First-principles data

With HSE06 ΔSCF, we obtain for an O atom (bonded to 3 Al at 1.74 to 1.84 Å; 3.3 Å from the defect's centre; 1.4 Å into the amorphous Al2O3 from the interface at the N face (000-1) of Al0.25Ga0.75N) at an N dangling bond (backed by two Ga and one Al) with O in place of the N (charge 0; 1.2 Å into the Al0.25Ga0.75N from the interface at the N face (000-1) of Al0.25Ga0.75N) in a stack of Al2O3 on Al0.25Ga0.75N(0001) (remark: atoms' shifts narrowly missed their lab check; one small model of the interface; the glass has partly ordered) a XPS binding-energy shift of O 1s from the same atom's defect-free value of -0.06 eV.
Calculations on initially bare Si(111)-(2×2) adatom–rest-atom surface after adsorption of 5.9 HCl per nm² (A = 1.53 nm² per surface cell) with r2SCAN+rVV10 (remark: a rebuilt layer, which a real surface needn't reach) yield a ⟨q_Bader⟩, added H, CN_Si = 1 of -0.65 e and a mean H-Si bond length for added hydrogen bonded to 1 Si of 1.486 Å.
Calculations on the added Zr atom (originally bonded to 6 F) carrying 1 DME (DME = 1,2-dimethoxyethane) on (100) surface of β-ZrF4 with one ZrF4 unit added (A = 1.54 nm² per surface cell) with r2SCAN+rVV10 yield a Bader charge on Zr of 2.86 e, a total ligand charge by Bader partitioning of 0.21 e, an outward shift of the Zr atom of 0.05 Å, a bond length from the Zr atom to its nearest bonded surface atom of 2.00 Å and a Nb(Zr–surface), remaining of 4.
Calculations on a V_As defect in the vicinity of the interface between Al2O3 and the Ga-terminated (001) surface of GaAs (1.7 Å into the GaAs from interface 1, the upper cation-terminated (001) face of GaAs against Al2O3, at a site bonded to 4 Ga, Fermi level at the VBM of GaAs, against grey As) with HISS (remark: one site in one model; the defect moves or rebonds away from this site; includes a wider rearrangement of the stack; not checked against measurements) yield a formation energy of the 0 charge state of 3.49 eV.
Calculations on S replacing Te in BiSbTe3 [P2/m, monoclinic] (ordered alloy, site 2n, 1 × Sb + 2 × Bi at ⟨d⟩ = 3.04 Å) with r2SCAN+rVV10 yield a distance between S and its nearest neighbor Sb in the 0 charge state of 2.62 Å and a distance of the S atom from the lattice site, charge 0 of 0.45 Å.
With HSE, we obtain for a complex of Be replacing Ga and Cl replacing O in β-Ga2O3 (charge +1, spin 1/2, on the Ga site with 4 O at a mean 1.84 Å and the O site with 3 Ga at a mean 1.91 Å, about C1 symmetry, nucleus: Ga with 4 O at 1.81 to 1.89 Å, 3.16 Å from the atom with the most spin) a ⁶⁹Ga quadrupole coupling constant of 25.0 MHz, an EFG asymmetry (Vxx − Vyy)/Vzz of 0.77, a spin density integrated over the atom's Voronoi cell of -0.003 electrons, a site-projected net spin of s character (PAW sphere) of -0.002 electrons, a p-projected spin magnetization within the atom's PAW sphere of -0.004 electrons and a d-projected spin magnetization within the atom's PAW sphere of 0.001 electrons.
Calculations on a complex of Ge replacing Al and Sc replacing Al in AlN (charge 0, spin 1/2, about C1 symmetry, nucleus: N with 3 Al at 1.88 to 1.91 Å and 1 Ge at 1.93 Å, 1.93 Å from the atom with the most spin) with HSE (remark: this charge is never the stable one) yield a nitrogen-14 hyperfine interaction tensor eigenvalue closest to zero of 40.2 MHz, a ¹⁴N principal hyperfine coupling constant (middle by magnitude) of 40.4 MHz, a principal ¹⁴N hyperfine coupling constant of largest magnitude of 50.7 MHz and a core-polarization correction to the ¹⁴N Fermi-contact hyperfine coupling of -2.65 MHz.
With r2SCAN-D4/SMD//B3LYP-D4, we obtain for OH⁻ attack with Si–N bond breaking at the SiF2-NH site of a SiF2NH(SiH2NH) ring cluster representing silicon nitride in aqueous medium (3 additional explicit water molecules, 1 M etchant, associative mechanism) (remark: this method missed its lab check; the change with temperature is unreliable; ωB97M-V's Si-N barriers are far below those from measured etch rates) a log10(k_Eyring/s⁻¹) per bond at 80 °C with 1 mol/L etchant of 6.4.
Calculations on a Si atom (in C4H12NSi; bonded to 2 H and N, and to Ge of the surface) of the adsorbed product of the step Ge-H* + SiH2(NEt2)2 → Ge-SiH2(NEt2)* + HNEt2 on hydrogen-passivated Ge(100)-2×1 surface with a single H on every dimer atom (adsorbed at an areal density of 0.78/nm²) with r2SCAN on r2SCAN+rVV10 geometries (remark: the product may have lower forms) yield a Bader atomic charge q(Si) in the electronic ground state of 2.30 e, a Bader charge of Si with the core hole (hole charge included) of 1.50 e and a ΔN_Bader of the adsorbate (core-hole state minus ground state, overestimates charge transfer) of 0.75.
With HSE, we obtain for vacancy-assisted diffusion of substitutional Hf on Ga sites in GaAs (path: the lowest for long-range travel, charge -2) (remark: a rival form or path lies close; the same calculation in r2SCAN missed its lab check) a lowest eigenvalue of the saddle-point elastic dipole tensor relative to the orientation-averaged ground state (positive for lattice expansion) of -3.5 eV, a ΔP2 (ΔP1 ≤ ΔP2 ≤ ΔP3), principal values of the saddle-point elastic dipole minus the orientation-averaged ground-state dipole, positive = expansive of 0.9 eV and a maximum eigenvalue of the elastic dipole difference P_saddle − ⟨Pgs⟩, with ⟨ ⟩ the average over orientations (positive = expansive) of 4.7 eV.
Calculations on the recoil ejection of Ga(OH) from the surface of GaN(10-10) with OH on all top-layer Ga sites and H on all top-layer N sites, one per site (12.06 eV center-of-mass recoil of Ga(OH) along the outward normal, with its Ga atom 2.15 Å below the highest atom and 3 Ga-N bonds to the substrate, cell area 0.99 nm², T = 0 K, one trajectory) with r2SCAN molecular dynamics yield an out-of-plane translational kinetic energy of the Ga(OH) group at time 139.3 fs of 0.89 eV.
Calculations on an O atom (bonded to 1 Ga and 3 Zn; 3.77 Å from the defect) at interstitial H (charge -1; as a hydroxyl; nearest metals Ga at 2.4 Å, Zn at 2.5 Å, Zn at 2.5 Å, Ga at 2.8 Å and Ga at 3.0 Å) in a-GaZnO (Ga:Zn = 1:1) with r²SCAN (remark: not checked against measurements; a learned potential made the glass; metals trap two of the electrons; without the cell's charged background, about 0.2 eV higher per unit of positive charge; with the core hole its sign may differ) yield an initial-state chemical shift of the O 1s binding energy from its mean in the defect-free film of 0.15 eV and an initial-state contribution to the O 1s binding energy shift, referenced to the same atom with no defect present of -0.37 eV.
With r²SCAN, we obtain for Nb on Hf's site next to Sc on Hf's site in monoclinic HfO2 [P21/c] (charge 0, atom: Nb with 7 O at 1.88 to 2.28 Å, part of the defect) a ground-state q_Bader(Nb) of 2.82 e.
With HSE06 on r2SCAN geometries, we obtain for an O atom (bonded to 2 In and 1 Ga; 1.69 Å from the defect) at interstitial H (charge -1; as a hydroxyl; nearest metals Ga at 2.5 Å, Zn at 2.7 Å, Ga at 2.8 Å, Zn at 2.9 Å and In at 2.9 Å) in amorphous 1:3:6 indium-gallium-zinc oxide (remark: such values missed their lab check; a learned potential made the glass; metals trap two of the electrons, and in HSE06 such forms are almost never as stable as charge +1; includes a lasting rearrangement of the glass) a ¹⁷O quadrupole coupling C_Q (eQV_zz/h) of 3.65 MHz.
With RPBE//r2SCAN+rVV10, we obtain for the reaction SiH4(g) + H* → SiH3* + H2(g) (exchange with a surface group; the molecule's Si atom gives one of its own H atoms to the leaving group, and takes the surface's) at a surface Si atom on H-saturated 4H-SiC(0001) (lateral cell area of 0.98 nm²) (remark: not checked against measurements) an energy of the separated products relative to the separated reactants, at the best site found of 0.48 eV.
With r²SCAN, we obtain for Cd diffusing interstitially in NbC [Fm-3m, cubic] a QTAIM charge of Cd in the ground-state configuration of -0.29 e, a magnetic moment of Cd in the lowest-energy state of 0 μ_B, a relaxation volume Ω_rel of the lowest-energy state of 23.2 Å^3, a shortest Cd–C interatomic distance in the most stable configuration of 2.20 Å and a shortest Cd–Nb interatomic distance in the most stable configuration of 2.50 Å.
With r2SCAN with HSE06 band edges, we obtain for Bi replacing Ge in hexagonal GeO2 (Δμi = 0 for all elements, relative to the elemental phases) (remark: not converged with the cell's size; not checked against measurements) a formation energy with the Fermi level at midgap of 3.74 eV and a thermodynamically stable charge state at EF = E_VBM + Eg/2 of 0.00 e.
Calculations on the protolytic elimination of HCl from Al(NH2)Cl2 + NH3 to form Al(NH2)2Cl in the gas phase with collision-limit rate theory on PW6B95-D3(BJ)//ωB97X-D3(BJ) (remark: the same calculation in ωB97M-V missed its lab check on rates; no saddle was found, and the real rate may be far lower; the pair may be trapped as a complex) yield a decadic logarithm of an upper limit on the reaction rate constant in cm³ per molecule per second at 100 °C in the high-pressure limit of -18.9, a decadic logarithm of an upper limit on the reaction rate constant in cm³ per molecule per second at 200 °C in the high-pressure limit of -16.8, a decadic logarithm of an upper limit on the reaction rate constant in cm³ per molecule per second at 300 °C in the high-pressure limit of -15.4 and a decadic logarithm of an upper limit on the reaction rate constant in cm³ per molecule per second at 400 °C in the high-pressure limit of -14.4.
Calculations on the reaction CH2NH2* → CH2* + NH2* on Al-terminated D023-ZrAl3(110) with harmonic transition-state theory on RPBE//rev-vdW-DF2 yield a log10 of the forward rate constant in s⁻¹ at 200 °C of -1.5, a log10 of the forward rate constant in s⁻¹ at 300 °C of 1.3, a log10 of the forward rate constant in s⁻¹ at 400 °C of 3.3 and a base-10 logarithm of the per-site reverse rate constant in s⁻¹ at 300 °C and unit coverages of -9.9.
Calculations on Y_Al near the a-Al2O3/a-InGa3Zn2O8 interface (0.2 Å into the amorphous InGa3Zn2O8 from interface 1, at a site bonded to 5 O, Fermi level at the VBM of amorphous InGa3Zn2O8, against hcp Y and fcc Al) with HISS (remark: one site in one model; a hybrid's energy for a metal is a doubtful reference; not checked against measurements) yield a formation energy of the 0 charge state of 0.17 eV.
Calculations on the reaction MoH2Cp2* + O* → MoH2(cyclo[CCHCHCHCH])(Cp)* + OH* on Mo(111) with harmonic transition-state theory on optB88-vdW//rev-vdW-DF2 (remark: the same calculation in rev-vdW-DF2 missed its lab check on barriers; an adsorbate's ring lies on the surface, and has nearly left its metal; further bonds break past the saddle) yield a log10 of the forward rate coefficient in s⁻¹ per surface site at 200 °C, for unit coverages of the reactants of 0.3, a log10 of the forward rate coefficient in s⁻¹ per surface site at 300 °C, for unit coverages of the reactants of 2.5, a log10 of the forward rate coefficient in s⁻¹ per surface site at 400 °C, for unit coverages of the reactants of 4.1 and a base-10 logarithm of the per-site reverse rate constant in s⁻¹ at 300 °C and unit coverages of 4.4.
With HISS, we obtain for V_Ga near the Si3N4/Al0.25Ga0.75N interface on the polar faces of Al0.25Ga0.75N (3.9 Å deep in Al0.25Ga0.75N from interface 2, the N-polar (000-1) face of Al0.25Ga0.75N in contact with Si3N4, 4-fold N coordinated) (remark: one site in one model; a nearby site is lower; a lower state of another sort isn't counted; the defect moves or rebonds away from this site; not converged with the cell's size; the same calculation in HSE06 missed its lab check) an effective electron correlation energy, U_eff, of the defect in charge state -2 of 0.66 eV.
With PBEsol on HSE06 geometries, we obtain for a complex of Mg replacing Zr and Ti replacing Zr in monoclinic ZrO2 (charge -1, spin 1/2, about C1 symmetry, nucleus: Zr with 7 O at 2.03 to 2.26 Å, 2.21 Å from the atom with the most spin) (remark: this charge is never the stable one) a CQ(⁹¹Zr) of 15.4 MHz and a spin density integrated over the atom's Voronoi cell of -0.012 electrons.
With r2SCAN+rVV10, we obtain for a Cl atom (in CH3AlClO3; bonded to Al; accepting an H bond from O) of the adsorbed product of the step O-AlMeCl* + O3 → O-AlCl(OOOMe)* (earlier: AlMe2Cl monomer binds at O-H and loses Me as CH4) on hydroxylated α-Al2O3(0001) slab carrying 15.3 bridging OH groups per square nanometer of surface (adsorbed at an areal density of 0.73/nm²) (remark: the product may have lower forms) a chlorine–aluminum bond length of 2.31 Å, a H···acceptor distance of the hydrogen bond accepted from O of 2.19 Å and a height above the topmost non-hydrogen atom of the adsorbate-free surface of 2.6 Å.
With r2SCAN+rVV10 on rev-vdW-DF2 geometries, we obtain for an ordered monolayer of the phosphonic acid C6H7O3P (R-PO(OH)2 → RPO3* + H2, R = phenyl) on (111) face of bare gold (remark: this kind of calculation missed its lab check; without the herringbone reconstruction) a surface density that minimises the energy per adsorbed molecule (3.43, 3.92 and 4.58 compared) of 4.58 molecules/nm².
Calculations on the band of the symmetric C-H stretch of CH3 bonded to C (6 modes per cell) at the reacting site after the step N-H* + Mo(NtBu)2(NMe2)2 → N-Mo(NtBu)2(NMe2)* + HNMe2 on β-Si3N4(0001) functionalized with NH2 at 6.0/nm² and NH at 6.0/nm² (A_cell = 1.5 nm²) with GGA-PBEsol (remark: such values missed their lab check in r2SCAN+rVV10; the product may have lower forms) yield an intensity-weighted band center in the harmonic approximation of 2945 cm^-1.
With HSE, we obtain for a complex of B replacing Si and a H interstitial in zircon-type HfSiO4 (charge -1, spin 1/2, about C1 symmetry, nucleus: H with 1 O at 0.97 Å, part of the defect, 2.1 Å from the atom with the most spin) (remark: this charge is never the stable one) an isotropic hyperfine constant a of the ¹H nucleus of -0.02 MHz, a ¹H anisotropic hyperfine constant b (A∥ = a + 2b) of 2.45 MHz and a spin density integrated over the atom's Voronoi cell of 0.003 electrons.
With harmonic transition-state theory on r2SCAN+rVV10//rev-vdW-DF2, we obtain for the reaction TiCpCl3* → Ti(cyclo[CCHCHCHCH])Cl3* + H* on Si-terminated C54-TiSi2(111) precovered with 5.1 I per nm² (lateral cell area: 1.36 nm²) (remark: the same calculation in rev-vdW-DF2 missed its lab check on clean surfaces' barriers; the barrier may be too high, as the path starts above the reactants' lowest state; the surface itself rearranges; the layer rearranges into a higher form than its reference, and a lower one may exist; may be too fast, as any rise to the separated fragments isn't counted) a log10 of the forward rate constant in s⁻¹ at 200 °C of -5.8, a log10 of the forward rate constant in s⁻¹ at 300 °C of -2.7, a log10 of the forward rate constant in s⁻¹ at 400 °C of -0.5 and a log₁₀ of the reaction probability per gas-surface collision at 300 °C, without blocking by the layer of -14.9.
Calculations on an O atom (bonded to 4 In; 3.10 Å from the defect) at interstitial H (charge +1; as a hydroxyl; nearest metals In at 2.4 Å, In at 2.7 Å, In at 2.7 Å, In at 2.8 Å and In at 2.8 Å) in amorphous-phase In2O3 with r²SCAN (remark: such values missed their lab check; a learned potential made the glass) yield a ¹⁷O quadrupole coupling C_Q (eQV_zz/h) of 2.07 MHz and an electric-field-gradient (EFG) asymmetry η of 0.32.
With DD-PBE0, we obtain for interstitial fluorine in amorphous indium zinc oxide (In:Zn = 1:2) (remark: a learned potential made the glass; not checked against measurements; a lower hop is often missed; one hop doesn't show how mobile it is) a σ over sites of the minimum single-hop migration barrier, F at q = -1 of 0.39 eV.
Calculations on In-site-doped InP (F-43m) with 6.1×10²⁰ Zr atoms per cm³ (3.12% of that sublattice) (dopants neutral and periodically arranged, cell fixed at undoped r2SCAN+rVV10, Wyckoff site symmetry -42m, no SOC) with LAK on r2SCAN geometries (remark: not checked against measurements; another form is close in energy, and other methods may prefer it) yield a calculated mean energy of the majority-spin Zr d level in the gap above the valence band edge of 1.43 eV, a calculated lower edge of the majority-spin in-gap Zr d band relative to the VBM of 1.37 eV, a calculated maximum energy of the majority-spin Zr d-derived gap states above the VBM of 1.47 eV, a filling of the majority-spin Zr d level in the gap of 100 % and a Zr weight of the majority-spin Zr d level in the band gap of 66 %.
With binary-encounter-Bethe (BEB) theory on G0W0 levels//ωB97X-D3(BJ), we obtain for gaseous VCl3(OSiMe3) (name: trichloro(trimethylsiloxo)vanadium) (remark: not checked against measurements) a total EI cross section (10 eV) of 0.0246 Å², a total EI cross section (12 eV) of 0.388 Å², a total EI cross section (15 eV) of 3.32 Å², a total EI cross section (20 eV) of 9.95 Å², a total EI cross section (30 eV) of 18.9 Å² and a total EI cross section (50 eV) of 26.1 Å².